Within HSE06, strontium hexagallate (SrGa12O19) [P6_3mc, No. 186] is found to have a calculated band gap of 3.98 eV.

B8 Nb7 Ru6 [P6/m, No. 175] was studied in r2SCAN, where its mean net atomic charge of Nb from Bader analysis equals 1.40 e, its mean net atomic charge of Ru from Bader analysis equals -0.58 e and its mean net atomic charge of B from Bader analysis equals -0.79 e.